Calculated properties

[r2SCAN ΔSCF on r2SCAN+rVV10 geometries] Si(100)-(2×1) with every dimer capped by one OH and one H, the OH groups aligned on one side of the row, C atom (in a molecule with no bond to the surface; bonded to N and 2 C; C-N 1.36 Å, C-C 1.39 to 1.41 Å) of intact adsorbed benzotriazole, at a coverage of 0.85/nm² (remark: its lab check passed, but had no case like this; the surface is metastable, as it has a lower form): BE(C 1s) relative to E_vac of the surface prior to adsorption (single-line experimental calibration) = 291.23 eV
[a mean-field microkinetic model on optB88-vdW//rev-vdW-DF2 (worse than guessing on published processes)] thermal ALD of CoSi2 on Co/Si-terminated CoSi2(110) from Co(iPr-amd)2, then SiCl4, then H2, doses: 10 Pa for 2 s then 100 Pa for 10 s then 100 Pa for 10 s, with 5 s purges, iPr-amd: N,N'-diisopropylacetamidinate (remark: this model missed its lab check; the precursor already loosens a ligand as it lands; the model has no sink for the precursor's carbon, so any that stays limits growth; some by-products' volatility is assumed; no growth of CoSi2, with solid Si3N4 favoured; that may be false, as this functional puts deposition too far uphill; not yet steady): net growth per cycle (GPC) of Co at 200 °C = 0.00 atoms/nm², net growth per cycle (GPC) of Si at 200 °C = 0.011 atoms/nm²
[PBEsol on HSE06 geometries] 4H-SiC [P6₃mc], chlorine-fluorine pair (Cl(C)–Fᵢ), 4H polytype, charge -1, spin 1/2, on the hexagonal site of C, about C1 symmetry, nucleus: Si with 3 C at 1.83 to 1.84 Å, 1 Cl at 2.53 Å and 2 Si at 2.64 Å, with the most spin (remark: the isotropic part lacks core polarization): ²⁹Si a_iso = -53.9 MHz, anisotropic part b of the silicon-29 hyperfine interaction (where A∥ = a + 2b) = -34.5 MHz
[rev-vdW-DF2] CHCCHCH₂CHC adsorbed on the Pt (111) facet: smallest bond length between C of the adsorbate and Pt of the surface = 1.96 angstrom, longest C–C bond in the adsorbed species = 1.53 angstrom
[RPBE//rev-vdW-DF2] reaction AlH3(N(CH3)3)* → AlH3* + N(CH3)3* on Al-terminated RuAl(100) precovered with 1.9 dmbd per nm², 1.61 nm² cell, dmbd: 2,3-dimethylbutadiene (remark: only an estimate, as no saddle converged): transition-state energy relative to the adsorbed reactant = 0.57 eV, transition-state energy relative to the gas-phase reactant = -0.41 eV
[CCSD(T)//ωB97X-D3(BJ)] gas-phase ligand-exchange reaction TiH₂F₂ + SiH₄ → TiH₃F + SiH₃F (remark: not checked against measurements; the saddle lies below the separated products; its basis overbinds saddles with such heavy atoms, so the barrier is probably too low): enthalpy of the singlet transition state relative to the separated reactants at 298 K = 75.1 kJ mol⁻¹
[LDA] TiO₂ in the rutile structure with Al on 2 of the Ti sites and 1 O site left vacant in 8 formula units, lowest-energy config. found, (110) film strained to match MoO₂, s.g. P1, ideal rutile axes a ≤ b (remark: not checked against measurements; the film keeps a shear from its dopants' order): cell length a = 4.681 angstrom, b-axis length = 4.690 angstrom, unit-cell edge length c = 2.758 angstrom
[r2SCAN ΔSCF on r2SCAN+rVV10 geometries] bare rutile TiO2(110), C atom (in C2H3O2; bonded to 3 H and C) of reacted acetic acid (split into C2H3O2 (on Ti) and H (on O)), coverage 0.87 per nm² (remark: other products may be lower): BE(C 1s) relative to E_vac of the surface prior to adsorption (single-line experimental calibration) = 291.23 eV